## zircon-type ZrSiO₄, point defect S_O
HSE results
remark: this charge state isn't settled
r_min(S–Zr), charge state q = -2: 2.37 angstrom
sulfur displacement from the lattice site in the -2 charge state: 0.25 angstrom